compound, case, functional, remark, standard free energy change ΔG° at 25 °C [kJ/mol]
"aqueous conversion of [In(C3H4N2)2(H2O)4]³⁺ (octahedral, singlet, ligand bound by 2 ring N, protonated at ring N ×2) to [In(C3H4N2)2(H2O)5]³⁺ (pentagonal bipyramidal, singlet, ligand bound by 2 ring N, protonated at ring N ×2)", "balanced by liquid water; ligand, in any protonation state: pyrazole", LC-ωPBE-D3(BJ)/SMD//B3LYP-D4 with no outer waters, not checked against measurements, 21.7
"aqueous conversion of [TeO2F(OH)3]²⁻ (octahedral, singlet) to [TeO3F(OH)]²⁻ (trigonal bipyramidal, singlet)", water gained or lost referenced to the liquid, LC-ωPBE-D3(BJ)/SMD//B3LYP-D4 with no outer waters, not checked against measurements, 0.3
"aqueous conversion of [Ce(C2H3O2)2(H2O)6]⁺ (capped square antiprismatic, doublet, ligand bound by 3 carboxyl O) to [Ce(C2H3O2)2(H2O)5]⁺ (tricapped trigonal prismatic, doublet, ligand bound by 4 carboxyl O)", "balanced by liquid water; ligand, in any protonation state: acetate", PBE0-D3(BJ)/SMD//B3LYP-D4 with no outer waters, not checked against measurements, -3.8
"aqueous conversion of [Si(C6H6O7)(OH)3]⁻ (trigonal bipyramidal, singlet, ligand bound by 1 alcohol O and 1 carboxyl O, protonated at carboxyl O ×2) to [Si(C6H5O7)(OH)2]⁻ (tetrahedral, singlet, ligand bound by 1 alcohol O and 1 carboxyl O, protonated at carboxyl O)", "balanced by liquid water; ligand, in any protonation state: citrate", PBE0-D3(BJ)/SMD//B3LYP-D4 with no outer waters, not checked against measurements, -0.8